Computed values

- Fm-3m TbAs(100) on Fm-3m PaAs(100): r2SCAN+rVV10 work per unit area to separate the interface into two free surfaces 2.20 J/m2, shortest interatomic distance across the interface 2.88 Å, work function of the film minus that of the substrate 0.674 eV
- NaBiO₃(0001) covered by Ni₃Si(111): r2SCAN+rVV10 (remark: this method failed a lab check: work of separation) work per unit area to separate the interface into two free surfaces 2.88 J/m2
- I4/mcm W5Si3(101) on P-3m1 CaMg2Sb2(0001): r2SCAN+rVV10 (remark: this method failed a lab check: work of separation) work per unit area to separate the interface into two free surfaces 1.87 J/m2
- α-W(111) covered by Co₂FeAl(111), lattice match 2: r2SCAN+rVV10 work per unit area to separate the interface into two free surfaces 5.29 J/m2, shortest interatomic distance across the interface 2.38 Å, work function of the film minus that of the substrate -0.310 eV
- MgTe(10-10) covered by Mg₂Si(111): r2SCAN+rVV10 work per unit area to separate the interface into two free surfaces 0.793 J/m2, shortest interatomic distance across the interface 2.71 Å, dipole-induced potential shift at the interface -1.32 eV
- BaS(100) covered by Ti₅Se₄(100): r2SCAN+rVV10 (remark: this method failed a lab check: work of separation) work per unit area to separate the interface into two free surfaces 0.342 J/m2
- Mo(110) on top of YAlO₃(100) (orthorhombic perovskite structure): r2SCAN+rVV10 (remark: this method failed a lab check: a work of adhesion's change between two substrates) reversible work per unit area to separate the interface into two free surfaces 1.80 J/m2, work of adhesion (limited to the metal's work of cohesion) 1.80 J/m2, angle of contact 118 deg
- P63/mmc V2AlC(0001) on P63/mmc Cr2AlC(0001): r2SCAN+rVV10 work per unit area to separate the interface into two free surfaces 6.91 J/m2, shortest interatomic distance across the interface 2.66 Å, work function of the film minus that of the substrate 0.267 eV
- Pnma Ca2SiO4(100) on Pna21 MgGeN2(100): r2SCAN+rVV10 work per unit area to separate the interface into two free surfaces 1.87 J/m2, shortest interatomic distance across the interface 1.97 Å, dipole-induced potential shift at the interface -2.67 eV
- Fe₃Al₂Si₄(021) covered by TbMg(110): r2SCAN+rVV10 work per unit area to separate the interface into two free surfaces 2.88 J/m2, shortest interatomic distance across the interface 2.50 Å, work function of the film minus that of the substrate -1.27 eV
- LaOBr(001) covered by PbTe(100): r2SCAN+rVV10 work per unit area to separate the interface into two free surfaces 0.232 J/m2, shortest interatomic distance across the interface 3.65 Å, dipole-induced potential shift at the interface 0.0693 eV
- monoclinic ZrO₂(111) covered by XeF₂(101): r2SCAN+rVV10 work per unit area to separate the interface into two free surfaces 0.761 J/m2, shortest interatomic distance across the interface 2.02 Å, dipole-induced potential shift at the interface 0.116 eV